Computed values

CoZnSnO4 [Imma]
functional: PBEsol
density of states within about 0.4 eV of the Fermi level: 0.463 states/eV per atom
spin polarisation near the Fermi level: -83.16 %
largest spin moment on one atom: 2.531 μB

zirconium monotelluride [P-6m2], point defect Cl_{Te}, 1/18 substitution
functional: SOGGA11
density of states within about 0.4 eV of the Fermi level: 0.407 states/eV per atom

SrMg6Zn4 intermetallic [P-6m2], point defect Ca_{Mg} (12-fold site), 1/18 substitution
functional: optPBE-vdW
density of states within about 0.4 eV of the Fermi level: 0.410 states/eV per atom

CV2 [P-3m1], point defect Bi_{V}, x_Bi = 8.33%
functional: HSE06
density of states within about 0.4 eV of the Fermi level: 0.320 states/eV per atom